DFT results

| Crystal | Space group | System | Method | Remark | Result |
|---|---|---|---|---|---|
| β-Si3N4 | P6_3/m, No. 176 | Ir(Si) | HSE06 | - | PL FWHM (300 K, electron capture, initial charge 0) 0.67 eV |
| CCCHCHCHCHCHO(a) → CHCHCHCHCHCC(a) + O(a) on the Cu(111) facet | - | - | harmonic transition-state theory on r²SCAN+rVV10//rev-vdW-DF2 | the same calculation in rev-vdW-DF2 missed its lab check on barriers | log10(kf/s⁻¹) at 200 °C -8.4; log10(kf/s⁻¹) at 300 °C -4.6; log10(kf/s⁻¹) at 400 °C -1.9; log10 of the reverse rate constant in s⁻¹ at 300 °C, per site at unit coverages 2.6 |
| oxidative attack of HO2⁻ on the Si–Si bond of the SiF3–Si(SiH3)3 cluster model of Si in water | - | microsolvated by 3 additional H2O, c(etchant) = 1 mol/L, oxidation in multiple steps | ωB97M-V/SMD//B3LYP-D4 | this method missed its lab check; no saddle was found, so a constrained structure stands in for it | relative Gibbs energy of TS1 (Si-O formation, 25 °C, separated reactants taken as zero) 19.7 kJ/mol |
| abstraction reaction MoOF4 + CH3 → MoOF3 + CH3F in the gas phase | - | - | r²SCAN-D4//ωB97X-D3(BJ) | the same calculation in ωB97M-V missed its lab check on transition metals' reaction enthalpies | ΔH_rxn at 298 K 26.1 kJ/mol |